Crystal	Space group	System	Theory	Result
BeHgS2 (beryllium mercury sulfide)	No. 115	-2.25% uniaxial deformation along [001], cell otherwise fixed	vdW-DF3-opt2	E(ε) − E(0) 3.865 meV atom⁻¹; σ_uniaxial (tensile > 0) -2.709 GPa
Mg3ZnO4 (magnesium zinc oxide)	No. 221	ε_biax = +2% in the (001) plane	rigid-ion Morse (force field)	E(ε) − E(0) 7.032 meV atom⁻¹; direction-averaged in-plane stress σip (positive for tension) 5.677 GPa
AlAs2B4Sb3	No. 44	+2.25% [001] uniaxial strain	PET-MAD-S 1.6 (machine-learned potential)	E(ε) − E(0) 3.831 meV atom⁻¹; σ_uniaxial (tensile > 0) 3.098 GPa
Ruddlesden-Popper O4Sr2Ti	No. 139	+1.5% (110) biaxial strain, out-of-plane dimension fixed	PET-OMAD-S (machine-learned potential)	E(ε) − E(0) 5.704 meV atom⁻¹; direction-averaged in-plane stress σip (positive for tension) 4.364 GPa
Bi3S3SbTe3	No. 6	-1.6% [010] uniaxial strain	rVV10	E(ε) − E(0) 1.504 meV atom⁻¹; σ_uniaxial (tensile > 0) -0.978 GPa
CsKPbF6	P3m1	-3% biaxial strain in the (0001) plane	PBEsol+D3	E(ε) − E(0) 5.752 meV atom⁻¹; direction-averaged in-plane stress σip (positive for tension) -1.564 GPa
orthorhombic KNbO3	-	ε_biax = +2.4% in the (001) plane	MACE-MPA-0 (machine-learned potential)	E(ε) − E(0) 12.69 meV atom⁻¹; direction-averaged in-plane stress σip (positive for tension) 5.954 GPa
In4SSe3	No. 160	+0.5% [11-20] uniaxial strain	r2SCAN+D3(BJ)-ATM	E(ε) − E(0) 0.138 meV atom⁻¹; σ_uniaxial (tensile > 0) 0.300 GPa